Simulation summary

formula  space group  system  theory  remark  surface energy [J/m2]
ThMn2Si2  I4/mmm  (104) surface  r2SCAN meta-GGA  -  1.6
ordered GaSb$_{0.5}$P$_{0.5}$  #122  (110) surface plane  r2SCAN meta-GGA  -  0.7
defect chalcopyrite ZnGa$_2$Te$_4$  -  (100) surface plane  r2SCAN meta-GGA  -  0.4
CNSOF$_5$  #2  (1$\bar{1}$0) surface plane  r²SCAN+rVV10  -  0.1
CrB-type TaB  -  (010) surface plane  r²SCAN+rVV10  -  3.7
As$_2$TeS$_6$  #12  (11$\bar{2}$) surface plane  r²SCAN+D4  perhaps lowered by a distortion  0.2
ScHfSi$_2$  #38  (100) surface plane  r2SCAN meta-GGA  -  1.7
ZnCN$_2$  #166  (11$\bar{2}$0) surface plane  r²SCAN+rVV10  -  0.7
Au2InGaO4  P-3m1  (01-11) surface  r2SCAN meta-GGA  -  0.9
chalcopyrite ZnSiAs2  I-42d  (101) surface  r2SCAN meta-GGA  -  0.8
ScReAl  Imma  (121) surface  r2SCAN meta-GGA  -  2.0
RhSnS  #61  (010) surface plane  r2SCAN meta-GGA  -  1.0
MgIrO$_4$  #13  (010) surface plane  r2SCAN meta-GGA  -  0.9
Rb$_4$MgCl$_6$  #167  (01$\bar{1}$2) surface plane  r²SCAN+rVV10  -  0.3
Ba$_2$Sc$_2$O$_5$  #55  (210) surface plane  r²SCAN+rVV10  -  1.1
luzonite-type In$_{0.25}$Ga$_{0.75}$P  -  (331) surface plane  r²SCAN+rVV10  may be polar  1.2
V$_2$FeGe  #131  (112) surface plane  r2SCAN meta-GGA  -  2.4
CsNd$_2$Ag$_3$Te$_5$  #63  (041) surface plane  r²SCAN+rVV10  perhaps lowered by a distortion  0.5
Al$_8$BiAs$_7$  #216  (311) surface plane  r²SCAN+rVV10  -  1.1
Zn$_{35}$MnO$_{36}$  #156  (10$\bar{1}$0) surface plane  r2SCAN meta-GGA  -  1.1
Er$_2$SbSe  #59  (102) surface plane  r2SCAN meta-GGA  -  0.6
Ca3InO  Pm-3m  (110) surface  r2SCAN meta-GGA  -  0.9
V$_6$MnSi  #200  (210) surface plane  r2SCAN meta-GGA  -  2.6
Pr2Ir3Al  P63/mmc  (10-11) surface  DFT (PBEsol)  -  1.7